## Cd3HgS4 (Amm2)
r2SCAN results
calculated band gap: 0.98 eV